We ran SevenNet-0 (machine-learned potential) on RuFeIr4 (space group Pmmm) and found that its bulk modulus B is 283 GPa.

We ran DFT-LDA on YMg2La (space group Fm-3m) and found that its density of electronic states g(E) within roughly 0.2 eV on either side of the Fermi level is 1.079 states/eV per atom and its average electron speed at the Fermi level is 2.905 10⁵ m/s.

When K2Li2SeTe (space group P4mm) is calculated with SevenNet-0 (machine-learned potential), the lowest ω_opt(Γ) (< 0 if imaginary) is 70.79 1/cm.

We ran revTPSS on cesium rubidium lead bromide (CsRbPb2Br6) (space group P4/mmm) (remark: doubtful: it includes the strain energy of another functional's geometry) and found that its ΔE_f is -1.37 eV/atom.

When intermetallic TaRuCoGa (space group F-43m) (-2% biaxial strain in the (111) plane) is calculated with DFT (PBEsol), the density of electronic states g(E) within roughly 0.2 eV on either side of the Fermi level is 0.557 states/eV per atom, the average electron speed at the Fermi level is 2.669 10⁵ m/s, the spin polarization near the Fermi level is 45.94 %, the highest spin moment of any atom is 0.749 μB, the magnetocrystalline anisotropy energy (positive for an easy axis) is -0.018 meV/atom and the K_u is -0.218 MJ/m³.

When Hf4BN3 (space group Pm-3m) is calculated with revTPSS, the ΔE_f is -1.63 eV/atom.

We ran DFT-LDA on gold thallium iodide (AuTlI4) (space group C2/m) (remark: doubtful: the gap is so narrow that the bands may be inverted) and found that its hole eff. mass (directional harmonic avg.) is 1.416 mₑ.

We ran MS-B86bl on LaYCN2O2 (space group P3m1) (remark: doubtful: the cell isn't fully relaxed) and found that its calculated minimum direct band gap is 4.142 eV.

When Ba2Pd3O5 (space group Cmmm) is calculated with r2SCAN meta-GGA, the density of electronic states g(E) within roughly 0.2 eV on either side of the Fermi level is 0.560 states/eV per atom.

We ran r2SCAN meta-GGA on lead magnesium selenide (PbMgSe2) (space group P4/mmm) (P-1 order with 67% unlike pairs) and found that its D_calc is 6.310 g/cc, its mean distance to the closest neighbouring atom is 2.944 Å, its lattice constant a is 4.172 Å and its lattice parameter c is 5.887 Å.

We ran HSE06 hybrid DFT on Cd5Zn2Se3Te4 (space group Imm2) (on the lattice of Pb5Zn2Se3Te4) and found that its calculated bandgap energy is 0.00 eV.

We ran RPA@PBEsol on Fe2AlB2 MAB phase (remark: doubtful: it includes the strain energy of another functional's geometry) and found that its ΔE_f is -0.29 eV/atom.

When indium aluminum arsenide (In4AlAs5) (space group Cm) (-0.75% biaxial strain in the (100) plane) is calculated with DFT (PBEsol) (remark: doubtful: the gap is so narrow that the bands may be crossed or inverted), the calculated bandgap energy is 0.03 eV.

When cadmium magnesium selenide (CdMgSe2) (space group Pmmn) (on the lattice of PbMgSe2) is calculated with HSE06 hybrid DFT, the calculated minimum direct band gap is 1.173 eV and the optical transition energy (median) is 4.539 eV.

When SrMnTeO6 (space group P312) is calculated with SevenNet-l3i5 (machine-learned potential), the arithmetic mean of the Voigt and Reuss shear moduli is 41.66 GPa, the modulus of elasticity (Hill average) is 108.0 GPa, the C11 is 194.3 GPa, the C12 is 88.48 GPa, the C13 is 45.71 GPa and the C33 is 103.1 GPa.

When intermetallic HfTa3Nb2Ru6 (space group P4mm) is calculated with DFT (PBEsol), the ΔE_f is -0.33 eV/atom.